Computed values

α-cristobalite SiO2(101) with 4.9 single silanols per nm², reaction O-MoCl4* + HCOOH → O-MoCl3(O2CH)* + HCl (co-reactant's ligand exchange; following O-H* + MoCl5 → O-MoCl4* + HCl; the grafted Mo is bonded to one O of the surface), 1.63 nm² cell
functional: r2SCAN+rVV10
d(H–Cl) at the TS (bond formed): 1.29 angstrom
d(Mo–O) at the TS (bond formed): 1.91 angstrom
TS bond length of the O–H bond that is cleaved: 2.32 angstrom
TS bond length of the Mo–Cl bond that is cleaved: 2.70 angstrom
lower limit of the transition-state imaginary frequency: 311 cm-1

In-Ga-Zn oxide (amorphous, 2:1:2 metal atomic ratio), In atom (bonded to 6 O; 3.34 Å from the defect) at an O vacancy holding one H (charge -1; as H on metal; the missing O was bonded to 3 In and 1 Ga; nearest metals Ga at 1.6 Å, In at 2.2 Å, In at 2.4 Å, In at 2.5 Å and Ga at 3.4 Å)
functional: r2SCAN
remark: such values missed their lab check, which had only other elements; a learned potential made the glass; the structure isn't a minimum in HSE06; it may ionize in a larger cell; metals trap two of the electrons, and in HSE06 such forms are almost never as stable as charge +1
¹¹⁵In quadrupolar coupling constant C_Q: -65 MHz
electric-field-gradient (EFG) asymmetry η: 0.85

monoclinic HfO2 [P21/c], interstitial Mo, charge +2, spin 1, about Ci symmetry, nucleus: Mo with 6 O at 2.05 to 2.37 Å and 2 Hf at 2.56 Å, part of the defect and with the most spin
functional: PBEsol on HSE06 geometries
remark: not checked against measurements; the ground state is unsure
eQV_zz/h for ⁹⁵Mo: -12.0 MHz

InP(001)-(2×2), H-covered, reaction Mg(C5H5)2(g) + H* → MgC5H5* + C5H6(g) (exchange with a surface group; the molecule's C atom bonds to the surface group's H atom, and the rest of the molecule stays on the surface) at a surface P atom, 1 H/dimer, cell area 1.39 nm²
functional: r2SCAN+rVV10
remark: not checked against measurements
Ea (relative to the adsorbed state): 0.73 eV
TS energy vs. separated reactants: -0.18 eV
activation energy of the reverse reaction starting from the adsorbed products: 0.18 eV
maximum uphill energy along the full pathway through desorption, from any state to any later one: 1.06 eV

AlN(0001) with 3/4 ML NH2 and 1/4 ML NH3 on the top-layer Al atoms, tris(acetylacetonato)ruthenium adsorbed, supercell area of 1.00 nm²
functional: transition-state theory on optB88-vdW//r2SCAN+rVV10
remark: not checked against measurements; crowded by its periodic images; the polar slab has an unscreened field
Arrhenius activation energy of molecular desorption at 250 °C: 1.02 eV
common logarithm of k_des in s⁻¹ for the molecularly adsorbed species leaving intact at 150 °C: 8.3
common logarithm of k_des in s⁻¹ for the molecularly adsorbed species leaving intact at 250 °C: 10.6
common logarithm of k_des in s⁻¹ for the molecularly adsorbed species leaving intact at 350 °C: 12.2

polar orthorhombic (Pca21) HfO2 with V on 3.12% of the cation sites and N on 1.56% of the anion sites, stress-free, one quasi-random Hf31VO63N cell
functional: LDA
mean static k value at fixed strain: 22.2
static dielectric tensor component ε11 at fixed strain, with 1 along the long axis a: 19.7
b-axis static k value at fixed strain: 24.4
static k value along the polar c axis at fixed strain: 22.4

C14 Laves phase Na2Ba [P63/mmc], r2SCAN structure
functional: PBEsol + Boltzmann transport with a constant mean free path
remark: the same calculation in r2SCAN missed its lab check; a lower, magnetic state may exist
apparent carrier concentration from the magnitude of the mean Hall coefficient at 295 K: 0.466 ×10²² cm⁻³
Hall mobility μH at 295 K per nanometer of mean free path: 3.33 cm²/(V s)

W at the coincidence interface of Mo(110) with bcc Ta(110), one solute atom per 0.63 nm², matched at 9:8 surface cells, rotated by 19.5°, Ta strained by 1.1% and 1.1%
functional: PBEsol
remark: the same calculation in r2SCAN missed its lab check; an idealized interface, with no sites tried inside the Ta; an atom of the conductor has entered the other material
Rice-Wang ΔW_sep per solute, solute retained on the cleaved Mo surface (< 0 embrittling): 0.00 eV

non-crystalline InGaZnO4, H atom (of a hydroxyl; nearest O at 0.983 and 1.70 Å; its O has Zn at 1.96 Å (which has 4 O), Zn at 2.14 Å (5 O), Ga at 2.30 Å (6 O)) at interstitial H (charge +1; as a hydroxyl; nearest metals Ga at 2.5 Å, Zn at 2.5 Å, Zn at 2.7 Å, Ga at 2.8 Å and Ga at 3.0 Å)
functional: r2SCAN
remark: such values missed their lab check, which had only other elements; a learned potential made the glass; includes a lasting rearrangement of the glass
²H NMR quadrupolar coupling parameter C_Q: 0.231 MHz
electric-field-gradient (EFG) asymmetry η: 0.02

asymmetric 48.2° grain boundary (5 -7 1)/(-1 -1 1) (Σ15) in bcc Mo
functional: r2SCAN + Landauer transport
remark: this method missed its lab check
resistance–area product (RA): 0.969 fΩ m²
⟨R⟩ for electrons impinging from the (5 -7 1) grain: 53.2 %
⟨R⟩ for electrons impinging from the (-1 -1 1) grain: 54.1 %
Landauer conductance per unit cross-sectional area: 0.5539 ×10¹⁵ S/m²

amorphous In-Ga-Zn oxide (In:Ga:Zn = 5:1:6), O atom (bonded to 1 Ga and 3 Zn; 3.49 Å from the defect) at interstitial H (charge +1; as a hydroxyl; nearest metals Zn at 2.5 Å, In at 2.6 Å, In at 2.7 Å, In at 3.1 Å and Ga at 3.2 Å)
functional: HSE06 on r2SCAN geometries
remark: such values missed their lab check; a learned potential made the glass
¹⁷O quadrupole coupling constant (C_Q): -2.40 MHz

fourth intermediate in the aqueous cleavage of the Si-N bond of Si(NH2)3-N(SiH3)2 (a cluster model of silicon nitride) by HF with H3O⁺, 3 further explicit waters, etchant at 1 mol/L, its parts already together, associative path; at this point: adduct
functional: ωB97M-V/SMD//B3LYP-D4
WBI of the Si–N bond to the leaving group: 0.63
IAO net charge q(Si) of the central atom: 1.77 e
IAO charge on the leaving N: -1.32 e

GaN [P63mc], glide on (0001) with slip vector 1/3[2-1-10], on the shuffle plane
functional: r2SCAN
remark: not checked against measurements
unstable stacking-fault energy, also relaxed sideways: 2438 mJ/m²
fraction of the full slip at which the generalized stacking fault energy peaks, also relaxed laterally: 0.5

In-Ga-Zn oxide (amorphous, 10:1:1 metal atomic ratio), In atom (bonded to 6 O at 2.13 to 2.43 Å), non-defective cell, melt-quench realization 2
functional: HSE06 on r2SCAN geometries
remark: such values missed their lab check, which had only other elements; a learned potential made the glass
¹¹⁵In quadrupolar coupling constant C_Q: 226 MHz

aqueous [MoF4(OH)2]²⁻, octahedral, triplet
functional: B3LYP-D4/C-PCM with no outer waters
harmonic wavenumber of the highest-frequency mode: 3755 cm-1

thermal atomic layer deposition of iridium on Ir(111) with Ir(EtCp)(CO)₂ as the precursor and CH3CH(CH3)OH as the co-reactant, doses: 10 Pa for 2 s then 100 Pa for 10 s, with 5 s purges
functional: a mean-field microkinetic model on optB88-vdW//rev-vdW-DF2 (worse than guessing on published processes)
remark: this model missed its lab check; the precursor already loosens a ligand as it lands; the model has no sink for the precursor's carbon, so any that stays limits growth; unlimited, CVD-like growth from an endless supply of gas, with solid C favoured
net Ir GPC at 200 °C: 0.77 atoms/nm²
net Ir GPC at 300 °C: 42 atoms/nm²
net Ir GPC at 400 °C: 31 atoms/nm²